Formula & Method & Energy relative to the R3m structure [meV/atom] \\
\hline
4H-SiC & DFT-LDA & -0.15 \\